Relaxed structures from a DFT study of an As vacancy near the interface of Al2O3 on In0.5Ga0.5As(110)

They can include metastable forms and reference structures, such as a clean host or a free molecule. Learned potentials proposed many of the starting structures, and made any amorphous part.

A periodic cell (Al60As53Ga30H4In24O90, charge -4, net moment 1 μB), relaxed in r2SCAN:
261
Lattice="11.849 0 0 0 12.4576 0 0.4713 -0.3127 30.4117" pbc="T T T"
As 1.651 4.232 0.176
As 1.651 8.374 0.16
As 7.338 8.434 0.173
As 1.668 0.132 0.296
As 7.611 4.41 0.456
Ga 3.089 6.313 0.509
As 7.832 0.073 0.686
Ga 9.134 2.389 0.669
Ga 8.817 6.59 0.668
Ga 8.895 10.212 0.706
Ga 2.754 10.435 0.833
Ga 2.824 2.234 0.886
H 8.744 0.21 1.886
In 0.248 4.257 2.436
In 0.247 8.356 2.412
In 0.138 0.084 2.481
As 10.413 6.323 2.524
In 6.041 8.347 2.477
In 5.987 0.052 2.584
As 4.492 2.189 2.626
In 6.032 4.311 2.577
As 4.385 6.324 2.621
As 4.423 10.425 2.611
As 10.44 10.394 2.598
As 10.466 2.214 2.724
As 1.707 0.089 4.615
As 7.629 0.066 4.65
As 1.723 4.221 4.625
As 7.662 4.226 4.628
Ga 9.035 6.293 4.635
As 1.721 8.362 4.593
As 7.641 8.367 4.585
Ga 9.011 10.452 4.65
Ga 9.031 2.142 4.742
Ga 3.09 6.288 4.71
Ga 3.05 10.464 4.699
Ga 3.16 2.155 4.756
In 11.934 8.355 6.649
In 5.964 0.158 6.699
In 5.976 4.102 6.671
As 10.399 6.244 6.694
In 6.003 8.349 6.67
As 4.436 10.447 6.729
As 10.397 10.465 6.687
In 0.225 0.061 6.823
As 10.412 2.122 6.785
In 0.221 4.188 6.82
As 4.437 6.257 6.758
As 4.296 2.136 6.908
As 7.638 0.013 8.748
As 7.632 4.195 8.745
Ga 8.991 6.254 8.746
As 1.659 8.342 8.736
As 7.635 8.334 8.739
Ga 8.996 10.419 8.727
Ga 2.938 10.461 8.746
As 1.9 0.213 8.826
Ga 8.992 2.108 8.815
As 1.893 4.007 8.826
Ga 2.929 6.215 8.762
In 5.929 -0.014 10.728
In 12 -0.006 10.739
In 5.934 4.159 10.745
As 4.412 10.322 10.749
In 11.999 4.178 10.751
As 4.392 6.268 10.776
In 6.01 8.285 10.805
In 11.91 8.326 10.815
As 10.313 10.415 10.829
As 10.374 2.091 10.875
As 10.334 6.223 10.862
Ga 4.558 2.062 11.172
Ga 3.049 6.203 12.82
Ga 3.109 10.383 12.815
Ga 8.855 10.415 12.821
As 1.67 -0.056 12.932
As 7.508 0.042 12.926
Ga 8.927 2.079 12.878
As 1.675 4.145 12.944
As 7.542 4.165 12.921
Ga 8.947 6.211 12.916
As 1.708 8.306 12.882
As 7.569 8.276 12.931
Ga 3.029 2.041 13.032
In 11.78 -0.106 14.841
As 10.406 2.084 14.903
In 11.933 8.37 14.932
As 10.196 10.299 14.864
As 4.533 10.432 14.856
In 5.928 4.094 15.014
In 11.987 4.149 15.012
As 4.314 6.183 14.956
As 10.39 6.225 14.984
In 5.94 8.24 14.997
As 4.386 2.004 15.192
In 6.223 0.025 15.254
Ga 2.577 6.46 16.684
Ga 3.014 10.353 16.739
As 1.534 -0.089 16.947
As 7.839 3.894 16.924
Ga 8.967 6.066 16.949
Ga 8.893 10.275 16.933
Ga 2.772 2.01 17.037
Ga 9.447 1.875 17.144
As 7.514 8.077 17.161
As 1.381 8.509 17.163
As 1.445 4.244 17.336
As 7.786 0.015 17.438
H 3.981 10.497 17.998
H 7.138 3.981 18.268
O 3.571 6.586 18.326
O 10.318 9.921 18.297
O 10.712 2.695 18.422
O 9.947 5.467 18.849
O 3.398 1.38 18.937
Al 11.261 4.303 18.994
O 4.969 4.001 19.143
O 10.415 0.362 19.166
Al 10.997 11.26 19.213
Al 2.096 0.087 19.292
Al 3.761 5.213 19.385
Al 3.86 7.784 19.576
Al 7.037 8.383 19.604
O 5.152 8.97 19.579
Al 9.742 9.033 19.735
O 8.048 9.809 19.695
O 0.799 11.101 19.757
O 8.763 7.594 19.889
Al 11.131 1.731 19.956
Al 4.023 2.615 20.012
O 6.278 11.499 20.072
O 2.781 4.005 20.249
O 1.088 1.299 20.28
Al 9.005 5.957 20.25
Al 4.856 10.56 20.324
O 3.203 11.233 20.284
O 5.944 2.236 20.421
Al 6.239 3.954 20.386
O 2.321 8.316 20.38
O 7.345 5.325 20.544
O 0.771 5.676 20.471
O 4.513 6.426 20.518
Al 1.904 10.052 20.563
O 10.94 3.538 20.698
O 11.297 8.464 20.688
Al 6.325 0.61 20.76
O 10.07 10.643 20.791
Al 8.126 11.135 20.77
Al 0.819 7.347 20.935
O 8.048 0.454 21.143
O 6.684 7.882 21.384
Al 1.672 4.552 21.506
Al 5.93 6.253 21.6
O 10.676 1.161 21.74
O 3.547 2.078 21.702
Al 1.85 1.719 21.803
O 5.444 4.43 21.917
O 9.842 5.859 21.871
Al 11.19 9.874 21.99
O 5.249 0.346 22.079
O 4.985 10.123 22.103
Al 10.237 4.122 22.228
O 1.202 9.891 22.178
Al 9.013 1.344 22.26
O 7.773 10.405 22.396
O 1.131 3.135 22.529
Al 6.457 9.19 22.542
O 8.752 3.082 22.608
O 2.637 5.358 22.744
O 0.586 7.034 22.749
O 1.415 0.433 22.973
Al 4.831 1.897 23.015
Al 10.643 7.081 23.006
Al 11.467 0.357 23.093
O 5.207 6.52 23.178
O 10.422 8.807 23.194
Al 4.765 11.54 23.246
O 11.05 11.169 23.312
Al 4.337 4.951 23.353
O 8.956 0.366 23.736
O 11.134 4.306 23.729
Al 1.993 9.59 23.737
O 2.914 8.102 23.833
O 6.469 1.89 23.892
Al 1.977 6.545 23.932
Al 7.979 11.31 23.945
Al 7.609 3.228 24.117
O 4.295 3.343 24.067
O 3.232 10.819 24.146
O 4.094 0.66 24.164
O 6.142 8.67 24.178
O 6.285 11.625 24.175
Al 0.475 2.919 24.323
O 11.193 1.478 24.419
Al 4.542 7.569 24.417
Al 2.346 0.498 24.504
O 6.932 4.69 24.634
O 10.134 6.629 24.62
Al 10.735 9.966 24.615
O 3.615 5.948 24.924
O 0.699 9.572 24.903
O 2.078 2.178 24.951
O 8.889 10.203 24.954
Al 6.023 0.572 25.308
Al 9.497 1.204 25.279
Al 11.246 5.257 25.276
O 8.833 2.857 25.356
O 0.922 6.317 25.397
Al 3.701 2.716 25.601
O 12.109 3.773 25.872
Al 6.57 8.435 25.895
O 2.054 -0.264 26.044
O 7.743 0.411 25.988
Al 3.351 11.003 26.009
O 7.538 6.939 26.053
O 4.857 8.06 26.137
Al 9.289 6.954 26.154
O 5.046 1.749 26.337
Al 6.865 5.241 26.271
O 4.988 11.424 26.273
O 10.806 10.269 26.392
Al 3.79 5.524 26.659
O 2.584 9.597 26.745
O 2.988 3.911 26.756
O 10.218 5.585 26.767
Al 0.717 9.828 26.751
Al 8.988 10.029 26.779
O 10.064 1.369 26.934
O 7.15 9.75 26.898
O 5.386 5.326 27.067
Al 1.199 6.732 27.149
Al 9.006 2.998 27.177
Al 1.314 3.585 27.3
O 9.467 8.306 27.252
O 2.917 6.882 27.436
O 7.764 4.278 27.465
Al 3.766 8.486 27.522
O 12.159 8.184 27.554
Al 5.798 10.693 27.678
Al 7.985 0.307 27.778
O 0.956 1.9 27.842
O 0.663 11.214 27.944
O 9.09 11.383 27.941
Al 1.763 0.216 27.961
O 0.742 5.208 27.958
Al 4.994 1.157 28.092
O 3.455 0.421 28.16
O 6.318 -0.169 28.29
Al 11.087 1.759 28.349
O 8.015 1.981 28.288
O 10.427 3.451 28.3
Al 10.857 5.149 28.378
O 4.766 9.543 28.437
Al 10.673 8.185 28.613
Al 10.823 11.306 28.638
Al 6.935 3.327 28.86
O 5.416 2.547 29.008
O 10.497 6.561 29.34
O 10.974 0.4 29.359
O 10.592 9.726 29.452
H 4.628 6.002 29.761

A periodic cell (Al60As53Ga30H4In24O90, charge -3), relaxed in r2SCAN:
261
Lattice="11.849 0 0 0 12.4576 0 0.4713 -0.3127 30.4117" pbc="T T T"
As 1.662 4.15 0.117
As 1.659 8.273 0.154
As 7.379 8.28 0.18
As 1.645 0.014 0.296
As 7.831 4.17 0.435
Ga 3.116 6.218 0.471
Ga 9.074 1.93 0.697
Ga 8.909 6.474 0.69
Ga 8.951 10.043 0.746
Ga 2.795 2.128 0.84
Ga 2.768 10.335 0.804
As 7.734 12.3 0.777
H 8.528 12.307 2.068
In 0.268 4.151 2.382
In 0.301 8.247 2.429
In 6.125 4.188 2.52
In 6.069 8.237 2.484
In 0.198 12.385 2.523
As 4.469 2.142 2.584
As 10.514 2.058 2.636
As 4.44 6.189 2.569
As 10.466 6.221 2.551
As 4.417 10.291 2.601
As 10.466 10.267 2.635
In 5.864 -0.026 2.715
As 1.747 -0.018 4.638
As 1.715 4.118 4.594
As 7.682 4.126 4.618
Ga 9.055 6.194 4.647
As 1.762 8.242 4.6
As 7.649 8.26 4.594
As 7.625 -0.031 4.669
Ga 9.036 2.043 4.684
Ga 3.166 2.078 4.745
Ga 3.13 6.16 4.675
Ga 3.073 10.347 4.712
Ga 9.009 10.343 4.67
In 5.968 0.076 6.735
As 10.422 2.034 6.728
In 5.992 4.015 6.673
As 4.446 6.16 6.74
As 10.41 6.159 6.7
In 0.103 8.263 6.65
In 6.009 8.254 6.683
As 4.453 10.358 6.736
As 10.409 10.375 6.686
In 0.23 -0.026 6.83
In 0.229 4.104 6.812
As 4.301 2.057 6.891
As 7.643 4.128 8.737
As 1.669 8.271 8.735
As 7.642 8.263 8.743
Ga 9.005 10.346 8.732
As 7.653 -0.054 8.755
As 1.905 0.145 8.819
Ga 9.001 2.043 8.784
As 1.897 3.934 8.818
Ga 2.934 6.141 8.756
Ga 8.999 6.187 8.756
Ga 2.943 10.393 8.753
In 5.928 -0.057 10.729
In 12.006 -0.054 10.74
In 5.946 4.107 10.748
In 12.004 4.128 10.748
As 4.417 10.274 10.749
As 10.378 2.043 10.85
As 4.398 6.214 10.765
In 6.01 8.235 10.81
In 11.915 8.276 10.816
As 10.319 10.365 10.826
As 10.34 6.172 10.863
Ga 4.556 2.019 11.168
Ga 3.053 6.171 12.814
Ga 3.109 10.353 12.816
Ga 8.852 10.387 12.816
As 1.672 -0.085 12.929
As 7.507 0.015 12.92
Ga 8.928 2.05 12.863
As 1.676 4.116 12.94
As 7.546 4.138 12.918
Ga 8.947 6.182 12.918
As 7.569 8.247 12.931
As 1.712 8.274 12.877
Ga 3.028 2.015 13.029
In 11.779 -0.117 14.838
As 10.407 2.073 14.889
In 11.925 8.354 14.921
As 10.196 10.288 14.853
As 4.527 10.418 14.858
In 5.928 4.081 15.012
In 11.985 4.14 15.008
As 4.313 6.171 14.952
As 10.384 6.211 14.983
In 5.939 8.229 14.999
In 6.216 0.013 15.249
As 4.383 1.994 15.185
Ga 2.575 6.473 16.679
Ga 2.998 10.352 16.736
As 1.533 -0.077 16.944
As 7.835 3.898 16.923
Ga 8.892 10.282 16.922
Ga 2.768 2.025 17.029
Ga 8.96 6.072 16.954
Ga 9.438 1.88 17.131
As 7.513 8.085 17.162
As 1.363 8.512 17.154
As 1.442 4.259 17.333
As 7.783 0.017 17.426
H 3.956 10.484 18.004
H 7.141 3.964 18.272
O 3.567 6.621 18.323
O 10.318 9.946 18.29
O 10.697 2.719 18.409
O 9.937 5.496 18.843
O 3.396 1.414 18.933
Al 11.245 4.323 18.973
O 4.965 4.041 19.142
O 10.411 0.392 19.154
Al 10.997 11.291 19.196
Al 2.094 0.121 19.287
Al 3.757 5.253 19.385
Al 3.858 7.822 19.57
Al 7.035 8.416 19.602
O 5.153 9.005 19.581
Al 9.737 9.069 19.73
O 8.042 9.843 19.69
O 0.794 11.137 19.754
Al 11.128 1.761 19.942
O 8.763 7.63 19.891
Al 4.019 2.654 20.003
O 6.27 11.539 20.07
Al 9.004 5.993 20.249
O 1.085 1.334 20.275
O 2.779 4.044 20.253
Al 4.853 10.594 20.321
O 3.203 11.274 20.285
O 5.938 2.28 20.426
Al 6.235 3.998 20.384
O 2.322 8.36 20.379
O 7.343 5.365 20.544
O 0.779 5.726 20.484
O 4.509 6.465 20.517
Al 1.903 10.093 20.559
O 10.941 3.576 20.687
O 11.293 8.506 20.69
Al 6.321 0.651 20.751
O 10.062 10.683 20.781
Al 8.123 11.175 20.758
Al 0.82 7.395 20.938
O 8.046 0.498 21.128
O 6.685 7.923 21.386
Al 1.674 4.599 21.509
Al 5.928 6.297 21.599
O 10.676 1.201 21.726
O 3.545 2.118 21.698
Al 1.848 1.764 21.793
O 5.444 4.475 21.923
O 9.845 5.9 21.872
Al 11.183 9.919 21.978
O 5.256 0.394 22.083
O 4.98 10.165 22.106
Al 9.013 1.387 22.242
Al 10.248 4.164 22.222
O 1.195 9.938 22.173
O 7.763 10.456 22.393
O 1.132 3.178 22.531
Al 6.456 9.232 22.54
O 8.759 3.125 22.606
O 2.63 5.405 22.756
O 0.585 7.09 22.759
O 1.422 0.478 22.973
Al 4.831 1.952 23.002
Al 10.639 7.128 23.005
Al 11.474 0.401 23.074
O 5.201 6.573 23.178
O 10.418 8.856 23.191
Al 4.767 11.586 23.239
O 11.04 11.219 23.3
Al 4.332 5.004 23.35
O 8.946 0.413 23.723
O 11.137 4.356 23.733
Al 1.977 9.642 23.731
O 2.908 8.162 23.844
O 6.467 1.948 23.892
Al 1.973 6.602 23.937
Al 7.966 11.356 23.941
Al 7.614 3.284 24.107
O 4.293 3.396 24.064
O 3.218 10.876 24.147
O 4.103 0.711 24.168
O 6.146 8.717 24.182
O 6.27 11.667 24.19
Al 0.48 2.97 24.321
O 11.197 1.528 24.398
Al 4.541 7.628 24.419
Al 2.356 0.542 24.5
O 6.949 4.743 24.647
O 10.137 6.687 24.629
Al 10.723 10.014 24.599
O 3.615 6.01 24.929
O 0.705 9.658 24.919
O 2.079 2.219 24.964
O 8.866 10.248 24.957
Al 9.511 1.252 25.243
Al 6.019 0.643 25.281
O 8.836 2.9 25.349
Al 11.248 5.312 25.276
O 0.918 6.38 25.409
Al 3.704 2.771 25.596
O 12.115 3.823 25.88
Al 6.566 8.504 25.903
O 7.736 0.454 25.971
Al 3.341 11.022 25.992
O 2.063 -0.216 26.058
O 7.539 7.005 26.068
O 4.836 8.166 26.138
Al 9.291 7.018 26.163
O 5.045 1.798 26.338
Al 6.871 5.301 26.28
O 4.957 11.458 26.304
O 10.782 10.314 26.362
Al 3.792 5.592 26.66
O 3.004 3.97 26.755
O 10.207 5.628 26.77
O 2.538 9.697 26.83
Al 0.664 9.941 26.774
Al 8.999 10.091 26.788
O 10.096 1.401 26.89
O 7.152 9.813 26.925
O 5.392 5.421 27.067
Al 9.006 3.044 27.155
Al 1.192 6.813 27.156
Al 1.336 3.657 27.305
O 9.467 8.363 27.281
O 2.913 6.951 27.434
O 7.759 4.31 27.474
Al 3.748 8.555 27.541
O 12.155 8.273 27.575
Al 7.95 0.339 27.74
Al 5.779 10.735 27.697
O 0.961 1.949 27.826
Al 1.779 0.291 27.884
O 0.748 5.273 27.957
O 0.51 11.428 27.962
O 9.096 11.457 27.977
Al 4.994 1.22 28.09
O 3.435 0.543 28.213
O 6.306 -0.121 28.299
Al 11.103 1.835 28.254
O 8.053 1.994 28.27
O 10.429 3.491 28.308
Al 10.864 5.199 28.369
O 4.761 9.584 28.48
Al 10.677 8.247 28.631
Al 10.742 11.468 28.809
Al 6.981 3.335 28.868
O 5.451 2.594 29.01
O 10.529 6.606 29.346
O 10.727 0.685 29.501
O 10.602 9.803 29.487
H 4.643 5.912 29.714

A periodic cell (Al60As53Ga30H4In24O90, charge -2, net moment 1 μB), relaxed in r2SCAN:
261
Lattice="11.849 0 0 0 12.4576 0 0.4713 -0.3127 30.4117" pbc="T T T"
As 1.668 4.147 0.142
As 1.672 8.266 0.171
As 7.39 8.29 0.191
As 1.65 -0.001 0.32
As 7.848 4.181 0.436
Ga 3.126 6.208 0.488
Ga 9.094 1.938 0.685
Ga 8.923 6.486 0.691
Ga 8.961 10.061 0.748
Ga 2.774 10.325 0.835
As 7.747 12.31 0.785
Ga 2.788 2.116 0.861
H 8.54 12.322 2.076
In 0.268 4.142 2.393
In 0.309 8.24 2.433
In 6.14 4.175 2.509
In 6.086 8.226 2.494
In 0.206 12.372 2.542
As 10.521 2.045 2.644
As 4.481 2.129 2.595
As 4.456 6.178 2.585
As 10.475 6.216 2.56
As 4.429 10.274 2.634
As 10.473 10.257 2.649
In 5.874 12.417 2.716
As 1.724 4.095 4.603
As 7.699 4.101 4.61
As 1.767 8.22 4.61
As 7.665 8.239 4.612
As 1.76 -0.042 4.661
Ga 9.047 2.013 4.684
Ga 3.174 2.056 4.747
Ga 3.135 6.138 4.679
Ga 9.069 6.173 4.65
Ga 3.08 10.321 4.737
Ga 9.025 10.324 4.685
As 7.632 12.401 4.681
In 5.994 3.975 6.632
In 5.955 0.045 6.723
As 10.435 1.992 6.738
As 4.451 6.12 6.746
As 10.425 6.123 6.712
In 0.112 8.233 6.653
In 6.009 8.217 6.681
As 10.421 10.354 6.719
In 0.242 4.058 6.81
As 4.454 10.321 6.774
In 0.262 -0.046 6.854
As 4.301 2.031 6.9
As 7.643 -0.088 8.75
As 7.668 4.064 8.686
As 1.68 8.218 8.744
Ga 8.994 10.286 8.742
Ga 9.026 1.984 8.789
As 1.89 3.878 8.845
Ga 2.944 6.079 8.754
Ga 9.005 6.142 8.752
As 7.627 8.211 8.753
Ga 2.955 10.342 8.796
As 1.919 0.096 8.888
In 5.972 3.983 10.658
In 5.998 -0.11 10.772
In 11.979 4.048 10.763
As 4.398 6.106 10.772
In 6 8.173 10.821
In 11.898 8.2 10.795
As 4.404 10.257 10.834
As 10.294 10.288 10.837
In 11.986 12.315 10.774
As 10.361 1.955 10.882
As 10.318 6.096 10.861
Ga 4.325 1.964 11.012
Ga 3.047 6.064 12.823
As 1.697 8.165 12.849
Ga 8.815 10.296 12.814
Ga 8.915 1.943 12.903
As 1.651 4.022 12.946
As 7.47 3.984 12.886
Ga 8.862 6.046 12.867
As 7.537 8.152 12.944
Ga 3.089 10.245 12.927
As 7.455 -0.076 12.982
Ga 2.945 1.882 13.019
As 1.629 12.242 12.978
In 11.767 8.162 14.764
As 10.165 10.204 14.834
As 10.401 1.957 14.926
As 10.258 6.035 14.921
In 11.78 12.228 14.921
In 5.907 3.989 15.026
In 11.954 4.038 15.02
As 4.293 6.076 14.956
In 5.946 8.112 15.044
As 4.45 10.249 15.039
As 4.352 1.903 15.142
In 6.136 -0.094 15.323
Ga 2.506 6.323 16.65
Ga 2.716 9.93 16.754
As 7.819 3.83 16.922
Ga 8.903 10.234 16.93
Ga 2.774 1.932 17.022
Ga 8.936 6.012 16.986
As 1.605 12.205 16.989
As 1.024 8.185 17.057
Ga 9.443 1.823 17.183
As 7.527 8.044 17.189
As 1.419 4.136 17.323
As 7.777 -0.047 17.427
H 7.077 3.861 18.242
O 3.517 6.653 18.246
H 3.451 9.459 18.203
O 10.35 9.974 18.285
O 10.662 2.754 18.423
O 9.923 5.516 18.821
O 3.401 1.455 18.921
Al 11.24 4.352 18.992
O 10.446 0.426 19.097
O 4.971 4.112 19.117
Al 11.03 11.321 19.191
Al 2.114 0.141 19.315
Al 3.799 5.367 19.387
Al 3.855 8.002 19.356
Al 7.064 8.473 19.625
O 5.259 9.098 19.59
Al 9.766 9.115 19.74
O 8.079 9.897 19.688
O 0.816 11.173 19.796
Al 11.13 1.791 19.94
O 8.791 7.678 19.879
Al 4.014 2.732 19.976
O 6.306 11.604 20.091
O 2.799 4.14 20.225
Al 9.007 6.04 20.241
O 3.257 11.281 20.228
O 1.098 1.376 20.263
O 2.31 8.386 20.325
O 5.938 2.345 20.425
Al 6.236 4.066 20.366
O 4.555 6.636 20.401
Al 4.916 10.636 20.389
O 7.351 5.419 20.512
O 0.741 5.752 20.456
Al 1.943 10.111 20.557
O 10.936 3.608 20.689
O 11.307 8.555 20.691
Al 6.337 0.72 20.767
O 10.093 10.742 20.776
Al 8.144 11.234 20.757
Al 0.829 7.429 20.905
O 8.067 0.567 21.121
O 6.743 7.98 21.407
Al 1.679 4.658 21.487
Al 5.9 6.396 21.552
O 10.686 1.227 21.707
O 3.55 2.179 21.669
Al 1.856 1.819 21.783
O 5.41 4.579 21.868
O 9.853 5.95 21.86
Al 11.216 9.971 21.976
O 5.253 0.441 22.079
O 5.009 10.211 22.148
Al 9.031 1.444 22.244
Al 10.255 4.221 22.218
O 1.232 9.981 22.173
O 7.787 10.519 22.397
O 1.142 3.235 22.51
O 8.774 3.179 22.608
Al 6.498 9.277 22.565
O 2.634 5.468 22.732
O 0.596 7.131 22.736
O 1.438 0.53 22.959
Al 4.831 2.005 22.986
Al 10.652 7.181 22.992
Al 11.49 0.448 23.065
O 5.183 6.654 23.138
O 10.44 8.91 23.188
Al 4.336 5.073 23.328
O 11.067 11.267 23.302
Al 4.783 11.643 23.262
O 8.965 0.469 23.722
O 11.153 4.412 23.721
Al 1.992 9.695 23.738
O 6.477 2.007 23.876
Al 1.98 6.659 23.921
O 2.917 8.217 23.855
Al 7.986 11.415 23.948
O 4.304 3.455 24.035
Al 7.628 3.341 24.105
O 4.112 0.774 24.163
O 6.175 8.76 24.198
O 3.225 10.939 24.152
O 6.29 11.733 24.198
Al 0.492 3.027 24.304
O 11.211 1.586 24.378
Al 4.554 7.683 24.413
Al 2.367 0.592 24.491
O 6.947 4.793 24.645
O 10.147 6.739 24.62
Al 10.739 10.064 24.601
O 2.09 2.273 24.947
O 3.635 6.057 24.914
O 0.719 9.71 24.924
O 8.883 10.304 24.96
Al 9.533 1.311 25.238
Al 6.046 0.718 25.273
O 8.85 2.955 25.347
Al 11.26 5.366 25.265
O 0.932 6.429 25.399
Al 3.719 2.826 25.572
O 12.123 3.873 25.865
Al 6.58 8.542 25.918
O 7.753 0.515 25.968
Al 3.347 11.073 25.997
O 2.074 -0.158 26.054
O 7.553 7.046 26.077
O 4.846 8.212 26.137
Al 9.305 7.065 26.159
O 5.051 1.849 26.331
Al 6.88 5.346 26.282
O 4.962 11.498 26.308
O 10.795 10.357 26.369
Al 3.807 5.642 26.647
O 3.017 4.019 26.737
O 10.227 5.68 26.764
O 2.546 9.748 26.836
Al 0.674 9.983 26.779
Al 9.012 10.137 26.791
O 10.119 1.455 26.883
O 7.165 9.858 26.932
O 5.402 5.47 27.071
Al 1.206 6.856 27.149
Al 9.02 3.091 27.155
Al 1.349 3.703 27.277
O 9.479 8.406 27.283
O 2.925 6.997 27.429
O 7.769 4.352 27.475
Al 3.76 8.602 27.536
O 12.17 8.314 27.581
Al 7.956 0.383 27.738
Al 5.786 10.777 27.698
O 0.973 2.002 27.821
Al 1.786 0.347 27.858
O 0.769 5.31 27.953
O 0.521 11.484 27.963
O 9.107 11.506 27.979
Al 4.996 1.264 28.085
O 3.435 0.589 28.23
O 6.313 -0.075 28.295
Al 11.115 1.886 28.255
O 8.071 2.036 28.269
O 10.439 3.54 28.31
Al 10.884 5.244 28.362
O 4.772 9.621 28.484
Al 10.689 8.286 28.632
Al 10.752 11.513 28.81
Al 6.992 3.372 28.863
O 5.463 2.634 29.005
O 10.543 6.643 29.35
O 10.734 0.736 29.506
O 10.611 9.843 29.491
H 4.654 5.9 29.735
